## amorphous oxide with a metal composition of In:Ga:Zn = 2:1:3, O atom (bonded to 3 In and 1 Zn at 2.05 to 2.24 Å), melt-quench model no. 5, without defects
r²SCAN results
remark: such values missed their lab check; a learned potential made the glass
NQCC C_Q for ¹⁷O: -2.17 MHz
electric field gradient asymmetry parameter: 0.57

## amorphous In-Ga-Zn oxide (In:Ga:Zn = 3:2:1), O atom (bonded to 1 In and 2 Ga; 3.70 Å from the defect) at interstitial H (charge -1; as H on metal; nearest metals In at 1.8 Å, Ga at 2.0 Å, Zn at 2.0 Å, Ga at 2.8 Å and Ga at 3.1 Å)
LAK on r2SCAN geometries results
remark: such values missed their lab check; a learned potential made the glass; usually not the lowest form at this charge
NQCC C_Q for ¹⁷O: 3.92 MHz

## amorphous oxide with a metal composition of In:Ga:Zn = 1:3:2, O atom (bonded to 2 In and 1 Ga at 1.84 to 2.25 Å), melt-quench model no. 8, without defects
r²SCAN results
remark: such values missed their lab check; a learned potential made the glass
NQCC C_Q for ¹⁷O: 5.16 MHz
electric field gradient asymmetry parameter: 0.37

## amorphous Ga-Zn oxide (Ga:Zn = 1:1), O atom (bonded to 1 Ga and 2 Zn at 1.80 to 1.96 Å) (the higher in coupling of 2 such), defect-free, quenched sample 7
HSE06 on r2SCAN geometries results
remark: such values missed their lab check; a learned potential made the glass
NQCC C_Q for ¹⁷O: 5.83 MHz

## amorphous Ga-Zn mixed oxide with a molar Ga-to-Zn ratio of 1:2, O atom (neighbours Zn at 1.89 Å (which has 4 O), Zn at 1.93 Å (4 O), Zn at 1.98 Å (4 O), Zn at 2.07 Å (4 O); 3.54 Å from the defect) at an O vacancy holding two H (charge 0; as two H on metals; the missing O was bonded to 1 Ga and 3 Zn; nearest metals Ga at 1.8 Å, Zn at 2.1 Å, Zn at 2.2 Å, Zn at 3.1 Å and Zn at 3.2 Å)
HSE06 on r2SCAN geometries results
remark: such values missed their lab check; a learned potential made the glass; includes a lasting rearrangement of the glass
NQCC C_Q for ¹⁷O: 1.90 MHz
electric field gradient asymmetry parameter: 0.75

## amorphous In-Ga oxide (In:Ga = 2:1), O atom (bonded to 1 In and 2 Ga; 2.95 Å from the defect) at interstitial H (charge +1; as a hydroxyl; nearest metals Ga at 2.3 Å, In at 2.4 Å, Ga at 2.6 Å, In at 3.0 Å and In at 3.4 Å)
r²SCAN results
remark: such values missed their lab check; a learned potential made the glass
NQCC C_Q for ¹⁷O: 5.58 MHz
electric field gradient asymmetry parameter: 0.79

## amorphous In-Ga oxide (In:Ga = 1:2), O atom (bonded to 2 In and 1 Ga; 3.15 Å from the defect) at interstitial H (charge -1; as H on metal; nearest metals In at 1.8 Å, In at 2.0 Å, Ga at 2.7 Å, Ga at 2.9 Å and Ga at 3.0 Å)
LAK on r2SCAN geometries results
remark: such values missed their lab check; a learned potential made the glass; usually not the lowest form at this charge
NQCC C_Q for ¹⁷O: 4.78 MHz

## amorphous In-Ga-Zn oxide (In:Ga:Zn = 2:1:2), O atom (bonded to 1 In, 1 Ga and 1 Zn; to 2 In, 1 Ga and 1 Zn without the defect; 2.43 Å from the defect) at an O vacancy holding two H (charge +2; as one H on metal and a hydroxyl; the missing O was bonded to 2 In and 1 Zn; nearest metals In at 1.8 Å, Zn at 2.5 Å, Zn at 2.7 Å, In at 2.8 Å and Zn at 3.2 Å)
r²SCAN results
remark: such values missed their lab check; a learned potential made the glass; the structure isn't a minimum in HSE06; includes a lasting rearrangement of the glass
NQCC C_Q for ¹⁷O: 4.50 MHz
electric field gradient asymmetry parameter: 0.66

## amorphous oxide with a metal composition of In:Ga:Zn = 1:2:1, O atom (bonded to 1 In, 1 Ga and 2 Zn at 1.86 to 2.34 Å), melt-quench model no. 6, without defects
r²SCAN results
remark: such values missed their lab check; a learned potential made the glass
NQCC C_Q for ¹⁷O: 2.30 MHz
electric field gradient asymmetry parameter: 0.75

## amorphous In-Ga mixed oxide with a molar In-to-Ga ratio of 1:5, O atom (bonded to 3 Ga; 3.08 Å from the defect) at an O vacancy (charge 0; the missing O was bonded to 1 In and 2 Ga; nearest metals In at 1.4 Å, Ga at 1.5 Å, Ga at 2.5 Å, In at 3.4 Å and Ga at 3.6 Å)
r²SCAN results
remark: such values missed their lab check; a learned potential made the glass
NQCC C_Q for ¹⁷O: 6.08 MHz
electric field gradient asymmetry parameter: 0.25

## amorphous In-Zn mixed oxide with a molar In-to-Zn ratio of 5:1, O atom (neighbours In at 2.14 Å (which has 6 O), In at 2.17 Å (5 O), In at 2.20 Å (6 O), In at 2.46 Å (6 O); 3.7 Å from the defect) at an O vacancy holding one H (charge -1; as H on metal; the missing O was bonded to 3 In; nearest metals In at 1.7 Å, In at 2.0 Å, In at 2.3 Å, In at 2.9 Å and Zn at 3.4 Å)
HSE06 on r2SCAN geometries results
remark: such values missed their lab check; a learned potential made the glass; the structure isn't a minimum in HSE06; it may ionize in a larger cell; metals trap two of the electrons, and in HSE06 such forms are almost never as stable as charge +1
NQCC C_Q for ¹⁷O: 2.76 MHz
electric field gradient asymmetry parameter: 0.37

## low-density amorphous InGaZnO₄ (5.53 g/cm³), O atom (bonded to 1 In and 2 Ga; 3.24 Å from the defect) at an O vacancy (charge 0; the missing O was bonded to 2 In and 2 Ga; nearest metals Ga at 1.8 Å, In at 1.9 Å, Ga at 2.4 Å, In at 2.6 Å and Ga at 3.4 Å)
r²SCAN results
remark: such values missed their lab check; a learned potential made the glass
NQCC C_Q for ¹⁷O: 6.07 MHz
electric field gradient asymmetry parameter: 0.22

## amorphous In-Zn mixed oxide with a molar In-to-Zn ratio of 1:5, O atom (neighbours Zn at 1.94 Å (which has 3 O), Zn at 1.97 Å (4 O), Zn at 2.04 Å (4 O), In at 2.14 Å (5 O); 2.63 Å from the defect) at interstitial H (charge -1; as H on metal; nearest metals Zn at 1.6 Å, Zn at 1.6 Å, Zn at 2.6 Å, Zn at 2.7 Å and Zn at 2.9 Å)
LAK on r2SCAN geometries results
remark: such values missed their lab check; a learned potential made the glass; the structure isn't a minimum in HSE06; usually not the lowest form at this charge; includes a lasting rearrangement of the glass
NQCC C_Q for ¹⁷O: -1.83 MHz
electric field gradient asymmetry parameter: 0.48

## amorphous oxide with a metal composition of In:Ga:Zn = 4:1:1, O atom (bonded to 3 In; 3.33 Å from the defect) at an O vacancy holding one H (charge -1; as H on metal; the missing O was bonded to 4 In; nearest metals In at 1.8 Å, In at 2.1 Å, In at 2.5 Å, In at 2.5 Å and Ga at 3.4 Å)
LAK on r2SCAN geometries results
remark: such values missed their lab check; a learned potential made the glass; it may ionize in a larger cell; metals trap two of the electrons, and in HSE06 such forms are almost never as stable as charge +1
NQCC C_Q for ¹⁷O: 4.99 MHz

## amorphous In-Ga-Zn oxide (In:Ga:Zn = 1:4:1), O atom (bonded to 3 Ga; 2.75 Å from the defect) at an O vacancy (charge +2; the missing O was bonded to 2 Ga and 1 Zn; nearest metals Ga at 2.2 Å, Zn at 2.5 Å, Ga at 2.9 Å, Ga at 3.0 Å and Ga at 3.2 Å)
HSE06 on r2SCAN geometries results
remark: such values missed their lab check; a learned potential made the glass; includes a lasting rearrangement of the glass
NQCC C_Q for ¹⁷O: 6.24 MHz

## amorphous In-Zn mixed oxide with a molar In-to-Zn ratio of 2:1, O atom (bonded to 4 In; 3.58 Å from the defect) at interstitial H (charge +1; as a hydroxyl; nearest metals In at 2.5 Å, In at 2.6 Å, Zn at 2.7 Å, In at 2.8 Å and Zn at 2.9 Å)
LAK on r2SCAN geometries results
remark: such values missed their lab check; a learned potential made the glass
NQCC C_Q for ¹⁷O: 2.16 MHz

## amorphous In-Ga oxide (In:Ga = 1:1), O atom (bonded to 1 In and 2 Ga at 1.86 to 2.20 Å), defect-free, quenched sample 6
HSE06 on r2SCAN geometries results
remark: such values missed their lab check; a learned potential made the glass
NQCC C_Q for ¹⁷O: 4.65 MHz

## amorphous In-Zn oxide (In:Zn = 1:2), O atom (bonded to 2 In and 2 Zn; 3.00 Å from the defect) at an O vacancy holding one H (charge +1; as H on metal; the missing O was bonded to 5 Zn; nearest metals Zn at 1.9 Å, Zn at 2.0 Å, Zn at 2.1 Å, Zn at 2.4 Å and Zn at 2.5 Å)
HSE06 on r2SCAN geometries results
remark: such values missed their lab check; a learned potential made the glass
NQCC C_Q for ¹⁷O: -3.34 MHz

## amorphous oxide with a metal composition of In:Ga:Zn = 5:1:6, O atom (bonded to 1 Ga and 2 Zn; 3.32 Å from the defect) at interstitial H (charge +1; as a hydroxyl; nearest metals Zn at 2.4 Å, Ga at 2.5 Å, In at 2.7 Å, In at 2.7 Å and In at 3.0 Å)
r²SCAN results
remark: such values missed their lab check; a learned potential made the glass; includes a lasting rearrangement of the glass
NQCC C_Q for ¹⁷O: 4.68 MHz
electric field gradient asymmetry parameter: 0.82

## amorphous In-Zn mixed oxide with a molar In-to-Zn ratio of 1:1, O atom (bonded to 3 In and 1 Zn; 3.20 Å from the defect) at interstitial H (charge -1; as a hydroxyl; nearest metals In at 2.6 Å, In at 2.7 Å, In at 3.2 Å, In at 3.2 Å and In at 3.4 Å)
r²SCAN results
remark: such values missed their lab check; a learned potential made the glass; it may ionize in a larger cell; metals trap two of the electrons, and in HSE06 such forms are almost never as stable as charge +1
NQCC C_Q for ¹⁷O: 1.56 MHz
electric field gradient asymmetry parameter: 0.80

## amorphous In-Zn mixed oxide with a molar In-to-Zn ratio of 1:3, O atom (bonded to 3 Zn; 3.11 Å from the defect) at an O vacancy (charge +2; the missing O was bonded to 2 In and 1 Zn; nearest metals In at 2.4 Å, In at 2.4 Å, Zn at 2.7 Å, Zn at 3.0 Å and Zn at 3.4 Å)
LAK on r2SCAN geometries results
remark: such values missed their lab check; a learned potential made the glass
NQCC C_Q for ¹⁷O: 4.28 MHz

## amorphous oxide with a metal composition of In:Ga:Zn = 1:3:6, O atom (bonded to 1 In, 1 Ga and 1 Zn; 3.19 Å from the defect) at an O vacancy holding one H (charge -1; as H on metal; the missing O was bonded to 1 Ga and 3 Zn; nearest metals Zn at 1.5 Å, Ga at 1.7 Å, Zn at 2.0 Å, Zn at 2.3 Å and Ga at 3.5 Å)
r²SCAN results
remark: such values missed their lab check; a learned potential made the glass; metals trap two of the electrons, and in HSE06 such forms are almost never as stable as charge +1
NQCC C_Q for ¹⁷O: 5.61 MHz
electric field gradient asymmetry parameter: 0.35

## amorphous Ga-Zn mixed oxide with a molar Ga-to-Zn ratio of 5:1, O atom (bonded to 3 Ga at 1.84 to 1.94 Å), melt-quench model no. 5, without defects
r²SCAN results
remark: such values missed their lab check; a learned potential made the glass
NQCC C_Q for ¹⁷O: 5.43 MHz
electric field gradient asymmetry parameter: 0.41

## a-In₂O₃, O atom (bonded to 4 In; 3.96 Å from the defect) at an O vacancy (charge 0; the missing O was bonded to 4 In; nearest metals In at 1.7 Å, In at 2.0 Å, In at 2.3 Å, In at 2.7 Å and In at 3.4 Å)
LAK on r2SCAN geometries results
remark: such values missed their lab check; a learned potential made the glass
NQCC C_Q for ¹⁷O: -2.49 MHz